Simulation summary

With rev-vdW-DF2, we obtain for a Br-for-O substitution in O1-NiO₂ [P-3m1] (8.33% Br-doped) a net spin moment of the cell of 1 μB and a largest spin moment on one atom of 0.194 μB.